DFT results

amorphous In-Ga-Zn oxide (In:Ga:Zn = 3:2:1), O atom (bonded to 2 In, 1 Ga and 1 Zn at 1.83 to 2.23 Å), defect-free, quenched sample 7 / r2SCAN with semicore states (remark: such values missed their lab check; a learned potential made the glass; the sign means little, as η is near 1) / quadrupole coupling C_Q of ¹⁷O: 2.23 MHz
amorphous Ga-Zn-O with Ga:Zn = 2:1, O atom (of a hydroxyl; neighbours Zn at 1.85 Å (which has 4 O), Zn at 1.95 Å (3 O); H at 0.988 Å; 0.99 Å from the defect) at interstitial H (charge -1; as a hydroxyl; nearest metals Zn at 2.3 Å, Ga at 2.4 Å, Ga at 2.5 Å, Zn at 2.6 Å and Ga at 3.3 Å) / LAK on r2SCAN geometries (remark: such values missed their lab check; a learned potential made the glass; it may ionize in a larger cell; metals trap two of the electrons) / quadrupole coupling C_Q of ¹⁷O: 5.50 MHz / field-gradient asymmetry η: 0.78
low-density a-InGaZnO4 model with ρ = 5.53 g·cm⁻³, O atom (bonded to 2 In and 1 Ga; 3.88 Å from the defect) at two interstitial H from a split H2 (charge 0; as one H on metal and a hydroxyl; the metals nearest to either H are Zn at 1.7 Å, Zn at 1.7 Å, Zn at 2.3 Å, Ga at 2.4 Å and Ga at 2.6 Å) / LAK on r2SCAN geometries (remark: such values missed their lab check; a learned potential made the glass) / quadrupole coupling C_Q of ¹⁷O: 5.36 MHz
amorphous In-Zn-O with In:Zn = 5:1, O atom (bonded to 3 In and 1 Zn; 2.93 Å from the defect) at an O vacancy (charge 0; the missing O was bonded to 4 In; nearest metals In at 1.9 Å, In at 1.9 Å, In at 2.3 Å, In at 2.4 Å and In at 3.8 Å) / HSE06 on r2SCAN geometries (remark: such values missed their lab check; a learned potential made the glass; it may ionize in a larger cell) / quadrupole coupling C_Q of ¹⁷O: 2.75 MHz
amorphous In-Ga-Zn oxide (In:Ga:Zn = 1:1:4), O atom (neighbours Zn at 1.93 Å (which has 4 O), Zn at 1.98 Å (4 O), Zn at 1.99 Å (4 O), In at 2.39 Å (5 O); 2.51 Å from the defect) at interstitial H (charge -1; as H on metal; nearest metals In at 1.8 Å, In at 2.1 Å, Zn at 2.2 Å, Zn at 2.4 Å and Zn at 3.2 Å) / LAK on r2SCAN geometries (remark: such values missed their lab check; a learned potential made the glass; usually not the lowest form at this charge) / quadrupole coupling C_Q of ¹⁷O: -1.78 MHz / field-gradient asymmetry η: 0.34
a-InGaZnO (In:Ga:Zn = 1:4:1), O atom (bonded to 1 In and 2 Ga at 1.85 to 2.16 Å), pristine structure from quench run 8 / LAK on r2SCAN geometries (remark: such values missed their lab check; a learned potential made the glass) / quadrupole coupling C_Q of ¹⁷O: 5.06 MHz
amorphous In2O3, O atom (bonded to 3 In at 2.07 to 2.22 Å), defect-free, quenched sample 7 / r2SCAN with semicore states (remark: such values missed their lab check; a learned potential made the glass) / quadrupole coupling C_Q of ¹⁷O: 5.46 MHz
amorphous Ga-Zn-O with Ga:Zn = 5:1, O atom (of a hydroxyl; neighbours Ga at 1.87 Å (which has 5 O), Ga at 1.94 Å (5 O); H at 0.994 Å; 0.99 Å from the defect) at interstitial H (charge +1; as a hydroxyl; nearest metals Ga at 2.4 Å, Ga at 2.4 Å, Ga at 2.6 Å, Zn at 2.7 Å and Zn at 3.1 Å) / r2SCAN (remark: such values missed their lab check; a learned potential made the glass) / quadrupole coupling C_Q of ¹⁷O: 6.83 MHz / field-gradient asymmetry η: 0.42
a-InGaZnO (In:Ga:Zn = 2:1:1), O atom (bonded to 3 In and 1 Ga; 3.56 Å from the defect) at an O vacancy with one H 2.6 Å away (charge -1; as H on metal; the missing O was bonded to 3 In; the metals nearest to the vacant site are In at 1.7 Å, In at 1.8 Å, In at 2.3 Å, In at 3.1 Å and Ga at 3.4 Å) / r2SCAN (remark: such values missed their lab check; a learned potential made the glass; it may ionize in a larger cell; metals trap two of the electrons, and in HSE06 such forms are almost never as stable as charge +1) / quadrupole coupling C_Q of ¹⁷O: 1.97 MHz / field-gradient asymmetry η: 0.04
amorphous Ga-Zn-O with Ga:Zn = 1:5, O atom (bonded to 1 Ga and 2 Zn; to 2 Ga and 2 Zn without the defect; 3.96 Å from the defect) at interstitial H (charge +1; as a hydroxyl; nearest metals Zn at 2.4 Å, Ga at 2.5 Å, Zn at 2.6 Å, Zn at 2.6 Å and Zn at 2.8 Å) / r2SCAN (remark: such values missed their lab check; a learned potential made the glass; includes a lasting rearrangement of the glass) / quadrupole coupling C_Q of ¹⁷O: -2.23 MHz / field-gradient asymmetry η: 0.71
a-InGaZnO (In:Ga:Zn = 1:2:1), O atom (bonded to 2 Ga and 1 Zn; 3.03 Å from the defect) at an O vacancy (charge +2; the missing O was bonded to 2 Ga and 1 Zn; nearest metals Ga at 1.9 Å, Zn at 2.3 Å, Ga at 2.6 Å, Zn at 3.2 Å and Zn at 3.2 Å) / r2SCAN (remark: such values missed their lab check; a learned potential made the glass) / quadrupole coupling C_Q of ¹⁷O: 6.11 MHz / field-gradient asymmetry η: 0.08
amorphous Ga2O3, O atom (bonded to 3 Ga; 3.09 Å from the defect) at an O vacancy (charge +2; the missing O was bonded to 2 Ga; nearest metals Ga at 2.5 Å, Ga at 2.9 Å, Ga at 3.2 Å, Ga at 3.4 Å and Ga at 3.6 Å) / HSE06 on r2SCAN geometries (remark: such values missed their lab check; a learned potential made the glass; includes a lasting rearrangement of the glass) / quadrupole coupling C_Q of ¹⁷O: 5.93 MHz
amorphous In-Ga-Zn oxide (In:Ga:Zn = 5:1:6), O atom (bonded to 3 In and 2 Zn; to 3 In and 1 Zn without the defect; 2.42 Å from the defect) at an O vacancy with one H 2.7 Å away (charge -1; as H on metal; the missing O was bonded to 1 In and 3 Zn; the metals nearest to the vacant site are Zn at 1.6 Å, Zn at 1.8 Å, In at 2.0 Å, Zn at 2.2 Å and Zn at 3.1 Å) / r2SCAN (remark: such values missed their lab check; a learned potential made the glass; it may ionize in a larger cell; metals trap two of the electrons, and in HSE06 such forms are almost never as stable as charge +1) / quadrupole coupling C_Q of ¹⁷O: -1.66 MHz / field-gradient asymmetry η: 0.68
amorphous In-Ga-O with In:Ga = 1:5, O atom (bonded to 3 Ga; 2.48 Å from the defect) at an O vacancy (charge +2; the missing O was bonded to 3 Ga; nearest metals Ga at 1.7 Å, Ga at 2.1 Å, Ga at 2.2 Å, Ga at 2.5 Å and Ga at 3.3 Å) / HSE06 on r2SCAN geometries (remark: such values missed their lab check; a learned potential made the glass) / quadrupole coupling C_Q of ¹⁷O: 4.06 MHz
a-InGaZnO (In:Ga:Zn = 2:1:3), O atom (bonded to 1 In, 1 Ga and 2 Zn at 1.92 to 2.17 Å), pristine structure from quench run 6 / LAK on r2SCAN geometries (remark: such values missed their lab check; a learned potential made the glass) / quadrupole coupling C_Q of ¹⁷O: -2.37 MHz
a-InGaZnO (In:Ga:Zn = 3:1:1), O atom (bonded to 4 In; 3.94 Å from the defect) at interstitial H (charge -1; as H on metal; nearest metals Zn at 1.6 Å, In at 1.9 Å, In at 2.3 Å, Zn at 3.0 Å and Zn at 3.5 Å) / HSE06 on r2SCAN geometries (remark: such values missed their lab check; a learned potential made the glass; usually not the lowest form at this charge) / quadrupole coupling C_Q of ¹⁷O: -1.57 MHz
a-InGaZnO (In:Ga:Zn = 1:3:6), O atom (bonded to 2 Ga and 1 Zn; 3.96 Å from the defect) (the higher in coupling of 2 such) at interstitial H (charge -1; as a hydroxyl; nearest metals Ga at 2.5 Å, Zn at 2.5 Å, In at 3.0 Å, In at 3.0 Å and Ga at 3.0 Å) / r2SCAN (remark: such values missed their lab check; a learned potential made the glass; it may ionize in a larger cell; metals trap two of the electrons, and in HSE06 such forms are almost never as stable as charge +1) / quadrupole coupling C_Q of ¹⁷O: 5.45 MHz / field-gradient asymmetry η: 0.42
amorphous In-Ga oxide (In:Ga = 1:2), O atom (bonded to 3 Ga; 3.47 Å from the defect) at an O vacancy holding one H (charge +1; as H on metal; the missing O was bonded to 1 In and 3 Ga; nearest metals Ga at 1.9 Å, Ga at 1.9 Å, Ga at 2.4 Å, In at 2.7 Å and Ga at 3.2 Å) / r2SCAN (remark: such values missed their lab check; a learned potential made the glass) / quadrupole coupling C_Q of ¹⁷O: 6.14 MHz / field-gradient asymmetry η: 0.28
a-InGaZnO (In:Ga:Zn = 4:1:1), O atom (bonded to 3 In and 1 Zn at 2.08 to 2.43 Å), pristine structure from quench run 7 / LAK on r2SCAN geometries (remark: such values missed their lab check; a learned potential made the glass) / quadrupole coupling C_Q of ¹⁷O: -3.81 MHz
amorphous In-Zn-O with In:Zn = 1:2, O atom (bonded to 1 In and 4 Zn; 3.35 Å from the defect) at an O vacancy holding one H (charge -1; as H on metal; the missing O was bonded to 4 Zn; nearest metals Zn at 1.7 Å, Zn at 1.7 Å, Zn at 1.9 Å, Zn at 2.3 Å and Zn at 3.2 Å) / LAK on r2SCAN geometries (remark: such values missed their lab check; a learned potential made the glass; it may ionize in a larger cell; metals trap two of the electrons, and in HSE06 such forms are almost never as stable as charge +1; the sign means little, as η is near 1) / quadrupole coupling C_Q of ¹⁷O: -1.99 MHz
amorphous Ga-Zn-O with Ga:Zn = 1:1, O atom (bonded to 2 Ga and 1 Zn at 1.80 to 1.95 Å), pristine structure from quench run 4 / r2SCAN with semicore states (remark: such values missed their lab check; a learned potential made the glass; the sign means little, as η is near 1) / quadrupole coupling C_Q of ¹⁷O: 4.67 MHz
amorphous In-Zn-O with In:Zn = 2:1, O atom (bonded to 3 In and 1 Zn; 2.68 Å from the defect) at interstitial H (charge -1; as a hydroxyl; nearest metals In at 2.4 Å, In at 2.5 Å, In at 2.6 Å, Zn at 2.6 Å and In at 2.9 Å) / HSE06 on r2SCAN geometries (remark: such values missed their lab check; a learned potential made the glass; the structure isn't a minimum in HSE06; it may ionize in a larger cell; metals trap two of the electrons, and in HSE06 such forms are almost never as stable as charge +1; includes a lasting rearrangement of the glass; the sign means little, as η is near 1) / quadrupole coupling C_Q of ¹⁷O: -3.08 MHz
amorphous In-Ga-O with In:Ga = 1:1, O atom (bonded to 2 In and 2 Ga; 2.85 Å from the defect) at interstitial H (charge -1; as H on metal; nearest metals Ga at 1.5 Å, In at 2.0 Å, In at 2.8 Å, Ga at 3.1 Å and In at 3.5 Å) / LAK on r2SCAN geometries (remark: such values missed their lab check; a learned potential made the glass; usually not the lowest form at this charge) / quadrupole coupling C_Q of ¹⁷O: 1.97 MHz
a-InGaZnO (In:Ga:Zn = 2:1:2), O atom (bonded to 2 In and 2 Zn; to 2 In and 1 Zn without the defect; 3.84 Å from the defect) at interstitial H (charge -1; as H on metal; nearest metals In at 1.8 Å, Zn at 1.9 Å, Ga at 2.7 Å, Zn at 2.8 Å and In at 3.6 Å) / LAK on r2SCAN geometries (remark: such values missed their lab check; a learned potential made the glass; usually not the lowest form at this charge; includes a lasting rearrangement of the glass) / quadrupole coupling C_Q of ¹⁷O: 3.00 MHz